DFT results

formula; case; theory; Cd–O(ligand) Wiberg bond index; smallest Wiberg bond order among the Cd–OH2 bonds; largest Wiberg index between cadmium and any aqua ligand
aqueous [Cd(NO3)(H2O)5]⁺; "distorted pentagonal bipyramidal, singlet, ligand bound by 2 O; ligand, in any protonation state: nitrate"; ωB97M-V/SMD//B3LYP-D4 with no outer waters; 0.07; 0.09; 0.11
[Cd(H₃SiO₄)(H₂O)₅]⁺(aq); "octahedral, singlet, ligand bound by 1 O, protonated at O ×3; ligand, in any protonation state: silicate"; ωB97M-V/SMD//B3LYP-D4 with no outer waters; 0.17; 0.09; 0.10